Co₃Fe₂Mn (P3̄m1)
functional: r2SCAN, for the best-conducting or the mean polarisation
remark: above a zero of ε1 at 0.96 eV that is too damped to count
energy of the lowest plasmon for the best-conducting or the mean polarisation: 7.31 eV

ordered Mg₀.₇₅Zn₀.₂₅S (P4̄3m)
functional: r2SCAN+rVV10
lattice thermal conductivity along a at 300 K by the Boltzmann equation in r2SCAN: 17.44 W/(m K)
lattice thermal conductivity along b at 300 K by the Boltzmann equation in r2SCAN: 17.44 W/(m K)
lattice thermal conductivity along c at 300 K by the Boltzmann equation in r2SCAN: 17.44 W/(m K)
free path beyond which half of the heat is carried at 300 K by the Boltzmann equation in r2SCAN: 71.3 nm
mean lattice thermal conductivity with one isotope of each element at 300 K by the Boltzmann equation in r2SCAN: 18.28 W/(m K)
share of the heat-carrying phonons' scattering that is by four-phonon collisions at 300 K by the Boltzmann equation in r2SCAN: 9.1 %

Zn3BeSe4 (P-43m)
functional: MPB, on r2SCAN with the gap of HSE06
least pitch of two waveguides at 1310 nm: 1448 nm

Ta2N (P-31m)
functional: r2SCAN+rVV10
bulk modulus: 308 GPa
experiment: Ta2N (phase not stated): bulk modulus = 360 GPa

Sc₂YTe(023) (Cmcm)
functional: r2SCAN+rVV10
work function: 3.33 eV

orthorhombic CrBiO₃
functional: Boltzmann equation in r2SCAN+U
share of the lattice thermal conductivity that is tunnelling between modes at 300 K by the Boltzmann equation in r2SCAN+U: 30.46 %
mean width of the phonons, as a share of their frequency, in r2SCAN+U at 300 K: 5.8 %

SnAg₂Se₂S (Cmc2₁)
functional: HSE06+D3
volume: 25.4 Å³ per atom

In₃Ni₄Ca₂ (Cmce)
functional: r2SCAN
volume: 18.2 Å³ per atom

Co₂Fe₈Ge (C2/m)
functional: r2SCAN
volume: 11.8 Å³ per atom

PtAu2Sn4 (C2/m), (20-1) surface
functional: r2SCAN+rVV10
work function: 4.44 eV

SnGa₅La₃O₁₄(101̄2) (P321)
functional: r2SCAN
surface energy: 1.44 J/m²

ordered MgTe₀.₂₅Se₀.₇₅ (R3m)
functional: r2SCAN+rVV10
energy of formation: -1.32 eV per atom

chalcopyrite MgSnAs2 (I-42d)
functional: HSE06
net moment: 0.00 μB per atom

alpha-ZnP2 (P43212)
functional: r2SCAN
energy of formation: -0.33 eV per atom
experiment: formation enthalpy = -101.7 kJ/mol (tetragonal, 298 K)

Cu₆YO₈Cl (Fm3̄m)
functional: Meep, on r2SCAN
wire-grid extinction ratio at 193 nm: 17.6 dB
wire-grid transmittance at 193 nm: 37 %

Ga₂Mn₃O₈ (C2/m)
functional: r2SCAN+U with the gap of HSE06, with independent particles
film's extinction coefficient k at 248 nm: 0.56
film's refractive index n at 248 nm: 2.68

OsSc₆O₁₂(0001) (R3̄)
functional: r2SCAN
ionization potential: 5.42 eV

Dy4Ni3Ir (Pmm2)
functional: r2SCAN
bulk modulus: 90 GPa

La₅As₄S (Immm)
functional: phonons alone in r2SCAN, at 300 K
mean free path of electrons at 300 K in r2SCAN, with any correction for spin-orbit coupling: 12.9 nm
phonon-limited resistivity at 300 K: 28.61 μΩ cm

ordered Mg₀.₅Hg₀.₅Te (I4̄2d), temperature: 300, mass of: Mg, mass: 200.6
functional: Boltzmann equation in r2SCAN, with Mg's mass set to 200.6
mean lattice thermal conductivity at 300 K by the Boltzmann equation in r2SCAN, with one element's mass changed: 1.15 W/(m K)
lattice thermal conductivity in its best direction at 300 K by the Boltzmann equation in r2SCAN, with one element's mass changed: 1.18 W/(m K)
lattice thermal conductivity in its worst direction at 300 K by the Boltzmann equation in r2SCAN, with one element's mass changed: 1.13 W/(m K)
ratio of the best direction's lattice thermal conductivity to the worst's at 300 K by the Boltzmann equation in r2SCAN, with one element's mass changed: 1.04
mean lattice thermal conductivity with one isotope of each element at 300 K by the Boltzmann equation in r2SCAN, with one element's mass changed: 1.15 W/(m K)
mean width of the phonons, as a share of their frequency, at 300 K by the Boltzmann equation in r2SCAN, with one element's mass changed: 3.62 %

Al₂TbGe₂(101̄1) (P3̄m1)
functional: r2SCAN+rVV10
surface energy: 0.95 J/m²

Ga₂CaS₄ (Cccm)
functional: r2SCAN
electronic permittivity: 5.17
lowest optical vibration at Γ: 58 cm⁻¹
highest vibration at Γ, with the longitudinal shift: 414 cm⁻¹
mean frequency of the polar vibrations: 151 cm⁻¹

Cd₃SeS₂ (Cc)
functional: r2SCAN
volume: 26.5 Å³ per atom

Sc3SbTe2 (Immm)
functional: derived from Eliashberg theory (on r2SCAN's linear response, with PBEsol's spin-orbit correction)
depairing current density without defects: 1.11 MA/cm²

TaTiCaNaO₆ (P2₁)
functional: r2SCAN
density: 5.62 g/cm³
energy above competing phases: 2 meV/atom
cohesive energy: 6.46 eV/atom

Cu₂SiS₃(001) (P2₁/c)
functional: r2SCAN
surface energy: 0.29 J/m²

SnBeAsP (I2₁2₁2₁)
functional: r2SCAN
calculated band gap: 0.99 eV

GaSc₂P (Cmcm)
functional: r2SCAN+rVV10
bulk modulus: 91 GPa

Cu₇BiO₁₂ (Im3̄)
functional: PBEsol+U, on the structure from r2SCAN+U
electronic permittivity: 42.57

IrMgO₄(111̄) (P2/c)
functional: r2SCAN
surface energy: 1.00 J/m²

Mg₂Ca₂As₂O (I4/mmm)
functional: G0W0 from r2SCAN
electrons' onset of fast impact ionisation by G0W0: 6.39 eV
calculated band gap by G0W0, as the ionisation rates use it: 2.35 eV
lifetime of electrons 15 eV above the conduction bottom by G0W0: 0.45 fs

wurtzite BeO (P63mc)
functional: PBEsol, with HSE06's band energies
acoustic phonons' share of the electrons' resistance, to the nearest 5%: 45 %
momentum relaxation time of electrons: 150 fs
electron mobility from full matrix elements, along the best axis: 460 cm²/(V s)
size of the Seebeck coefficient with 10¹⁸ electrons per cm³, by that model: 390 μV/K
electrons' density-of-states mass on HSE06's bands: 0.58 mₑ
electron mobility in the basal plane, where the crystal is tetragonal, trigonal or hexagonal: 460 cm²/(V s)